Computed values

With PET-OMat-S+D3(BJ) (machine-learned potential), we obtain for BiSb3Se6 (space group Pm) a softest optical mode frequency at q = 0 (negative if unstable) of 49.02 1/cm. Calculations on AuAg2 (space group I4/mmm) (biaxially strained by +1% in the (001) plane) with r²SCAN yield a unit-cell edge length a of 2.929 Å, a c-axis lattice parameter of 12.17 Å, a density ρ of 13.13 g/cm³, a mean nearest-neighbor separation of 2.896 Å, a minimum distance from Au to its nearest neighbors of 2.902 Å and a maximum first-shell Au–neighbour separation r_max of 2.929 Å. Calculations on AuCaSrSb (space group F-43m) (-0.75% [100] uniaxial strain) with LDA yield a calculated bandgap of 0.3 eV. With HISS, we obtain for RuMn2Si (space group F-43m) a total magnetic moment per atom of 2.0 μ_B/atom.